Simulation summary

Compound & Case & Functional & Remark & log10(net TOF / s⁻¹) at 150 °C, without competing reactions & log10(net TOF / s⁻¹) at 250 °C, without competing reactions & log10(net TOF / s⁻¹) at 350 °C, without competing reactions & log10(net TOF / s⁻¹) at 450 °C, without competing reactions \\
\hline
methyl-functionalized amorphous SiO$_{2}$ (model of SiOCH) with 2.8 Si-CH$_{3}$/nm² and 1.4 OH/nm² & reaction O-H* + Mo(MeCp)(CO)2(NO) → O-Mo(CO)2(NO)* + MeCpH (Mo(MeCp)(CO)2(NO) = dicarbonyl(methylcyclopentadienyl)(nitrosyl)molybdenum), 1.45 nm² supercell, gas pressure 10 Pa & transition-state theory on r2SCAN+rVV10 & this method missed its lab check on sticking probabilities; one patch of a glass that a learned potential made; the slab may have a lower form & -9.3 & -7.0 & -5.9 & -5.3 \\